DFT results

When Ag2K2GeS4 in Fddd is calculated with r2SCAN, the C11 is 54.1 GPa, the C12 is 14.8 GPa, the C13 is 22.4 GPa, the C22 is 34.5 GPa, the C23 is 14.2 GPa and the C33 is 38.9 GPa. We ran r2SCAN on GdMg2 in Fd-3m and found that its C11 is 67.4 GPa, its C12 is 29.9 GPa and its C44 is 27.3 GPa.